## an extra Mn atom in amorphous HfO2, mean over cells' lowest sites
DD-PBE0 on r2SCAN geometries results
remark: not checked against measurements; a learned potential made the glass; an electronic state is unsure; charge or spin leaves the guest in some cells
charge-state transition level (2+/1+) referenced to the VBM: 4.38 eV

## clean (0001) surface of ruthenium, band of the antisymmetric C-H stretch of CH2 bonded to O and Ru (one mode per cell) at the reacting site after the step OMe* → H2C=O* + H* (earlier: OMe is adsorbed alone), cell covering 1.0 square nanometres
r2SCAN+rVV10 results
remark: such values missed their lab check in r2SCAN+rVV10; the product may have lower forms
harmonic frequency: 3041 cm-1
ν_anh (Morse estimate): 2902 cm-1
harmonic frequency with H replaced by D: 2261 cm-1